We ran HSE06 on orthorhombic SrLaInSeS$_3$ (Pmc2$_1$) and found that its computed E$_g$ is 1.94 eV. We ran r²SCAN+rVV10 on orthorhombic Li$_2$HgS$_2$ (Pna2$_1$) and found that its enthalpy of formation is -0.93 eV/atom. When tetragonal AgMgBeAlTe$_4$ (I-4) is calculated with HSE06, the computed direct gap E$_g$^dir is 2.82 eV. We ran r2SCAN on monoclinic Ta$_3$Ru$_8$Sn$_5$ (C2/m) and found that its computed E$_g$ is 0.00 eV. When XA-type Fe$_2$CoSi is calculated with r2SCAN, the density ρ is 7.65 g/cm^3, the ΔE vs. competing phases is 8 meV per atom, the E$_{coh}$ is 5.00 eV/atom and the DOS at the Fermi level is 0.56 per eV per atom. When orthorhombic Sc$_2$NiAs(010) (Cmcm) is calculated with the study of adsorption in HSE06+D4 (starting from r²SCAN's structures), the oxygen adsorption energy E$_{ads}$ at the HSE06-D4 level is 0.26 eV. We ran HSE06 on orthorhombic Cs$_2$TiO$_3$ (Cmcm) and found that its enthalpy of formation is -2.46 eV/atom. We ran r2SCAN on rhombohedral FeTiN$_2$ (R-3m) and found that its density ρ is 5.76 g/cm^3, its ΔE vs. competing phases is 61 meV per atom, its E$_{coh}$ is 5.73 eV/atom and its DOS at the Fermi level is 0.28 per eV per atom. When 4H-SiC (ion: Cu, by: interstitial, directions: 1) is calculated with a learned potential (on structures that it relaxed and DFT didn't), the MLIP migration barrier of interstitial Cu along the lowest-energy path is 1.63 eV. When monoclinic Ag$_4$CrF$_7$ (P2$_1$) is calculated with r2SCAN, the K$_0$ is 53 GPa. When monoclinic ordered In$_{0.5}$Al$_{0.5}$Cl$_2$ (P2$_1$/c) is calculated with HSE06, the computed direct gap E$_g$^dir is 5.01 eV and the computed band gap including spin-orbit coupling is 4.94 eV. When cubic SrCe$_2$O$_4$ (Fd-3m) (start: HSE06) is calculated with G0W0 from HSE06, the HSE06+G0W0 band gap is 1.85 eV, the minimum spin-conserving direct band gap (HSE06+G0W0) is 1.85 eV, the CBM spin splitting ΔE$_{CBM}$ (G₀W₀/HSE06) is 0.04 eV and the VBM spin splitting (G0W0, HSE06 starting point) is 4.21 eV. When tetragonal Al$_2$CO (I-42d) is calculated with HSE06, the HSE06 bulk modulus is 168 GPa, the shear modulus (HSE06) is 86 GPa and the HSE06 Young's modulus is 221 GPa. When the (0001) surface of AgAu3Bi2 (R-3m) is calculated with r²SCAN+rVV10, the surface formation energy is 0.91 J m⁻². We ran r2SCAN on orthorhombic NaOH·H$_2$O (Pbca) and found that its G is 8 GPa and its modulus of elasticity is 21 GPa. When trigonal K$_2$Ti$_4$O$_9$ (P-3c1) is calculated with r²SCAN+rVV10, the density ρ is 3.59 g/cm^3 and the E$_{coh}$ is 6.25 eV/atom. When Ce3ThO8 (Pm-3m) is calculated with r2SCAN, the atomic volume is 13.7 Å³/atom. When trigonal Y$_6$Ge$_2$RuS$_{14}$ (P3) is calculated with r²SCANh, the computed E$_g$ is 2.11 eV. We ran vdW-DF-cx on rhombohedral Rb$_2$Pt$_3$SnTe$_6$ (R-3m) and found that its density ρ is 7.25 g/cm^3 and its ΔE vs. competing phases is 107 meV per atom. When TaWB (P3m1) is calculated with r2SCAN, the magnetization M is 0.00 μB per atom. We ran PBEsol on NaBaB3O6 (C2221) and found that its density ρ is 3.32 g/cm^3 and its ΔE vs. competing phases is 59 meV per atom. We ran HSE06 on hexagonal Y$_3$CuSiS$_7$ (P6$_3$) and found that its computed direct gap E$_g$^dir is 2.94 eV, its density ρ is 4.04 g/cm^3 and its ΔE vs. competing phases is -16 meV per atom. As measured, it has a density of 4.069 g/cm³ (hexagonal, X-ray density). When monoclinic BaB$_2$O$_4$ (C2/c) is calculated with HSE06, the computed direct gap E$_g$^dir is 6.53 eV. When rhombohedral MgCrO$_4$ (R-3c) is calculated with HSE06, the computed E$_g$ is 3.86 eV. When rhombohedral Sc$_2$CuAl$_3$(0001) (R-3m) is calculated with r2SCAN, the surface formation energy is 1.71 J m⁻². When cubic AgWO$_3$ (Pm-3m) is calculated with r2SCAN, the K$_0$ is 245 GPa. When cubic Ag$_3$Sn$_5$P$_6$ (I-43m) is calculated with r2SCAN, the magnetization M is 0.00 μB per atom. We ran revTPSS on orthorhombic YReN$_2$ (Pnma) and found that its enthalpy of formation is -0.89 eV/atom. When hexagonal W$_4$Pt$_2$C$_3$(0001) (P6$_3$/mmc) (slab: large) is calculated with r2SCAN, the energy of fluorine adsorption with the regularized-restored SCAN (r²SCAN) functional is -0.18 eV. We ran r2SCAN on tetragonal Ba$_2$HfZrN$_4$(100) (P4/nmm) and found that its surface formation energy is 1.09 J m⁻². We ran r2SCAN on cubic YNi$_7$O$_{12}$ (Im-3) and found that its enthalpy of formation is -1.40 eV/atom. We ran HSE06 on triclinic TiO$_3$H$_4$F$_2$ (P-1) and found that its computed E$_g$ is 4.37 eV.